Calculated properties

| compound | space group | theory | cohesive energy gain due to electron correlation [eV atom⁻¹] |
|---|---|---|---|
| AgCu2AsS4 | I-4, #82 | derived from AFQMC on cohesion (with the RPA's size correction) | 2.01 |
| AgGaO2 | I-42d, #122 | derived from AFQMC on cohesion (with the RPA's size correction) | 1.81 |
| MoAgAsS | P3m1, #156 | derived from AFQMC on cohesion (with the RPA's size correction) | 3.52 |
| Ge2O3(TeO3) | P31m | derived from AFQMC on cohesion (with the RPA's size correction) | 2.42 |
| InGeSbO6 | P312, #149 | derived from AFQMC on cohesion (with the RPA's size correction) | 2.21 |
| Ag2ZnSnS4 | I-42m, #121 | derived from AFQMC on cohesion (with the RPA's size correction) | 1.52 |
| ZnMoS4 | I-4, #82 | derived from AFQMC on cohesion (with the RPA's size correction) | 2.46 |